Calculations on In2TeO6(110) surface [P42/mnm, #136] with DD-RSH-CAM, with the vacuum from r2SCAN+rVV10 yield an ionization energy (IE) calculated with the DD-RSH-CAM hybrid functional of 10.26 eV and a DD-RSH-CAM electron affinity of 6.08 eV. With DFT-PBE, we obtain for IrCu4Ga [Cmmm, #65] an atomic volume of 12.9 Å³ per atom. With DFT-r2SCAN, we obtain for Li2Sr3Ni3P2 [R-3m, #166] (remark: the magnetic order is undecided) a largest site-resolved magnetic moment of 0.51 μB, a saturation magnetization of 0.06 T, a magnitude of the spin polarization at the Fermi level of 62 % and an energy of the lowest non-ferromagnetic order relative to the ferromagnetic state of 0.0 meV per magnetic atom. With DFT-PBEsol, we obtain for SrThSc2Si2 [P4/nmm, #129] a net magnetization of 0.00 Bohr magnetons per atom. With DFT-r2SCAN, we obtain for SrYS2 [R-3m, #166] a surface energy of the most stable facet and termination of 0.60 J m⁻² and a WF of the most easily formed facet in its most stable termination of 1.80 eV. With DFT-r2SCAN, we obtain for SmNi4Sn [F-43m, #216] a D_calc of 9.54 g/cm3, an energy relative to competing phases of 75 meV/atom and a density of states at the Fermi level of 0.88 per eV per atom. With HSE06, with the vacuum from r2SCAN+rVV10, we obtain for beta-PbO(100) surface [Pbcm, #57] a HSE06 depth of the valence band maximum below the vacuum level of 5.19 eV and an E_vac − E_CBM (HSE06, most stable face) of 2.25 eV. Calculations on methyl trimethylsilyl ether at 350 °C with PBE-D3 yield an oxide-surface transition-state energy of 0.86 eV, an oxide-surface reaction energy of -0.26 eV, a common logarithm of the selectivity for the oxide surface of 1.96 and a log10 of the fractional coverage of the slower surface of -1.49.